{"compound": "CsLa₂Cl₅", "space_group": "#140", "method": "DFT-r2SCAN", "calculated Eg^dir [eV]": 0.39}
{"compound": "RbMnScSe3", "space_group": "Cmcm", "method": "r²SCAN+rVV10", "theoretical density [g/cm3]": 4.42, "signed distance to the hull of all other phases (positive above) [meV atom⁻¹]": 8, "E_coh [eV atom⁻¹]": 4.34}
{"compound": "Sc₄C₃", "space_group": "#220", "method": "DFT-HSE06", "calculated band gap [eV]": 1.01}
{"compound": "copper(II) diselenite (CuSe₂O₅)", "space_group": "#15", "method": "constrained RPA (on PBEsol's bands without spin)", "ratio of the intersite electron-transfer energy cost to the hopping-induced orbital broadening": 2.91, "U/W for the frontier d manifold in the constrained random-phase approximation": 3.35, "Hubbard parameter U of the frontier d bands in the constrained random-phase approximation [eV]": 2.9}
{"compound": "RbPtAs", "space_group": "P21/c", "method": "DFT-r2SCAN", "magnetization M [μB/atom]": 0.00}
{"compound": "ZrVO₃(PO₄)", "space_group": "#146", "method": "r²SCAN+U", "theoretical density [g/cm3]": 2.71, "signed distance to the hull of all other phases (positive above) [meV atom⁻¹]": -3}
{"compound": "ZrGeP", "space_group": "#129", "method": "DFT-r2SCAN", "bulk modulus K [GPa]": 125}
{"compound": "V₂CrBC₂", "space_group": "#63", "method": "DFT-r2SCAN", "magnetization M [μB/atom]": 0.00}